{"formula": "Cs2Sn3I8", "sg": "C2/m, No. 12", "case": "recoil-free γ-ray resonance absorption by tin-119", "xc": "r2SCAN+rVV10", "⟨δ⟩ relative to CaSnO3 or SnO2 [mm/s]": 4.04}
{"formula": "AgInSn", "sg": "P1, No. 1", "case": "recoil-free γ-ray resonance absorption by tin-119", "xc": "r2SCAN", "⟨δ⟩ relative to CaSnO3 or SnO2 [mm/s]": 2.59}
{"formula": "Ba2Ir3AgSn4", "sg": "P-4m2, No. 115", "case": "recoil-free γ-ray resonance absorption by tin-119", "xc": "r2SCAN", "⟨δ⟩ relative to CaSnO3 or SnO2 [mm/s]": 1.77}
{"formula": "Sr2Pd4ZnSn3", "sg": "P-4m2, No. 115", "case": "recoil-free γ-ray resonance absorption by tin-119", "xc": "r2SCAN", "⟨δ⟩ relative to CaSnO3 or SnO2 [mm/s]": 1.82}
{"formula": "Sr2Au4ZnSn3", "sg": "P-4m2, No. 115", "case": "recoil-free γ-ray resonance absorption by tin-119", "xc": "r2SCAN", "⟨δ⟩ relative to CaSnO3 or SnO2 [mm/s]": 1.86}
{"formula": "LaPtSn2", "sg": "Immm, No. 71", "case": "recoil-free γ-ray resonance absorption by tin-119", "xc": "r2SCAN", "⟨δ⟩ relative to CaSnO3 or SnO2 [mm/s]": 1.87}
{"formula": "Ba2AgSn7", "sg": "P-4m2, No. 115", "case": "recoil-free γ-ray resonance absorption by tin-119", "xc": "r2SCAN", "⟨δ⟩ relative to CaSnO3 or SnO2 [mm/s]": 2.29}
{"formula": "CaSn5Te6", "sg": "C2/m, No. 12", "case": "recoil-free γ-ray resonance absorption by tin-119", "xc": "r2SCAN+rVV10", "⟨δ⟩ relative to CaSnO3 or SnO2 [mm/s]": 3.58}
{"formula": "SrLa2Sn9", "sg": "P4/mmm, No. 123", "case": "recoil-free γ-ray resonance absorption by tin-119", "xc": "r2SCAN", "⟨δ⟩ relative to CaSnO3 or SnO2 [mm/s]": 2.52}
{"formula": "Ca3Mg7Sn4", "sg": "C2/m, No. 12", "case": "recoil-free γ-ray resonance absorption by tin-119", "xc": "r2SCAN", "⟨δ⟩ relative to CaSnO3 or SnO2 [mm/s]": 1.84}
{"formula": "La3Pt4Sn4", "sg": "Immm", "case": "119Sn Mössbauer spectrum", "xc": "r2SCAN", "⟨δ⟩ relative to CaSnO3 or SnO2 [mm/s]": 1.65}
{"formula": "In6Sn5", "sg": "C2/m, No. 12", "case": "recoil-free γ-ray resonance absorption by tin-119", "xc": "r2SCAN", "⟨δ⟩ relative to CaSnO3 or SnO2 [mm/s]": 2.58}
{"formula": "Ca4InSn3", "sg": "Pmm2, No. 25", "case": "recoil-free γ-ray resonance absorption by tin-119", "xc": "r2SCAN", "⟨δ⟩ relative to CaSnO3 or SnO2 [mm/s]": 1.95}
{"formula": "La2Pt3CuSn4", "sg": "P-4m2, No. 115", "case": "recoil-free γ-ray resonance absorption by tin-119", "xc": "r2SCAN", "⟨δ⟩ relative to CaSnO3 or SnO2 [mm/s]": 1.61}
{"formula": "Tl2Sn3Se6", "sg": "C2/m", "case": "119Sn Mössbauer spectrum", "xc": "r2SCAN+rVV10", "⟨δ⟩ relative to CaSnO3 or SnO2 [mm/s]": 2.31}
{"formula": "Ag12ZnSn3", "sg": "P4/mmm, No. 123", "case": "recoil-free γ-ray resonance absorption by tin-119", "xc": "r2SCAN", "⟨δ⟩ relative to CaSnO3 or SnO2 [mm/s]": 2.13}
{"formula": "In5Ga2Sn4", "sg": "C2/m, No. 12", "case": "recoil-free γ-ray resonance absorption by tin-119", "xc": "r2SCAN", "⟨δ⟩ relative to CaSnO3 or SnO2 [mm/s]": 2.65}
{"formula": "Mg2InSn3", "sg": "Cmmm, No. 65", "case": "recoil-free γ-ray resonance absorption by tin-119", "xc": "r2SCAN", "⟨δ⟩ relative to CaSnO3 or SnO2 [mm/s]": 2.58}
{"formula": "Sr3Rh2Sn4", "sg": "C2/m", "case": "119Sn Mössbauer spectrum", "xc": "r2SCAN", "⟨δ⟩ relative to CaSnO3 or SnO2 [mm/s]": 2.00}
{"formula": "Zr5Ti5Sn6", "sg": "Amm2", "case": "119Sn Mössbauer spectrum", "xc": "r2SCAN", "⟨δ⟩ relative to CaSnO3 or SnO2 [mm/s]": 1.66}
{"formula": "MgInSn6", "sg": "P4/mmm, No. 123", "case": "recoil-free γ-ray resonance absorption by tin-119", "xc": "r2SCAN", "⟨δ⟩ relative to CaSnO3 or SnO2 [mm/s]": 2.82}
{"formula": "AgBiSn2Te4", "sg": "P2/m", "case": "119Sn Mössbauer spectrum", "xc": "r2SCAN+rVV10", "⟨δ⟩ relative to CaSnO3 or SnO2 [mm/s]": 3.38}
{"formula": "SnP2N4", "sg": "Cmm2, No. 35", "case": "recoil-free γ-ray resonance absorption by tin-119", "xc": "r2SCAN", "⟨δ⟩ relative to CaSnO3 or SnO2 [mm/s]": 3.09}
{"formula": "La2NiSn3", "sg": "Pmm2, No. 25", "case": "recoil-free γ-ray resonance absorption by tin-119", "xc": "r2SCAN", "⟨δ⟩ relative to CaSnO3 or SnO2 [mm/s]": 1.87}